| compound | case | functional | largest wavenumber from the one-atom partial Hessian (rest of the lattice frozen) [cm^-1] | ν̃_E (intermediate-stiffness axis, all other atoms fixed) [cm^-1] | ν̃_E (softest axis, all other atoms fixed) [cm^-1] |
|---|---|---|---|---|---|
| diamond cubic silicon | S_Si–F_i, charge +1, C1 symmetry, atom: the defect's S, with 3 Si and 1 F as neighbours | r2SCAN meta-GGA | 298 | 292 | 260 |